First-principles data

DFT (PBEsol) predicts that Al2Ga3Sb5 in R3m has a CBM effective mass of 0.03 mₑ.
Experimentally, unstrained BaTiO3 (P4mm) has an electron mass of 6.5 m_e. TPSS predicts that cubic BaTiO3 in Pm-3m (-3.6% uniaxial strain along [110]) has a CBM effective mass of 0.58 mₑ.
revPBE+D3(BJ) gives GeSiO4 in Cmmm (-1.6% uniaxial strain along [100]) a CBM effective mass of 0.35 mₑ.
mBJ predicts that Ge5Si in Imm2 (remark: doubtful) has a CBM effective mass of 0.15 mₑ.